Simulation summary

## Pt2NiGa in P4/mmm
r²SCAN results
compression modulus: 223 GPa

## Cu4MgO5 in I4/m, No. 87
r²SCAN results
compression modulus: 125 GPa

## CeNi2O4 in P4/nmm, No. 129
r2SCAN+U results
compression modulus: 167 GPa

## Li2CuAl in Pmmm
PBEsol results
compression modulus: 59 GPa